First-principles data

According to HSE, Y₃Sr₄F₁₇ (space group P1, #1) has a computed smallest direct band-gap energy Eg,dir of 8.76 eV and a computed fundamental gap including spin–orbit effects of 8.76 eV.